{"compound": "RbK3Au2Sb2", "space_group": "Pm", "system": "neutral Au vacancy, 32-atom cell", "method": "HSE06 hybrid DFT", "calculated maximum bandgap in the neighbourhood of the Fermi energy [eV]": 1.007, "calculated HOMO-LUMO gap [eV]": 0.000}
{"compound": "hafnium zirconium tungsten carbide HfZr3WC5", "space_group": "#160", "method": "DFT (PBEsol)", "mean density of states in a window of roughly ±0.4 eV centred on EF [states/eV per atom]": 0.241}
{"compound": "rock-salt HfN", "space_group": "Fm-3m", "system": "Au substituting for Hf, 1 in 27", "method": "DFT (PBEsol)", "mean density of states in a window of roughly ±0.4 eV centred on EF [states/eV per atom]": 0.266}
{"compound": "Hf-Fe-In compound HfFeIn5", "space_group": "#47", "system": "neutral hafnium-on-iron antisite, 28 atoms per supercell", "method": "r2SCAN meta-GGA", "mean density of states in a window of roughly ±0.4 eV centred on EF [states/eV per atom]": 0.453, "spin polarisation of the electronic states near the Fermi level [%]": -8.46, "cell spin magnetic moment [Bohr magnetons]": 2.361, "largest on-site spin moment [Bohr magnetons]": 2.463}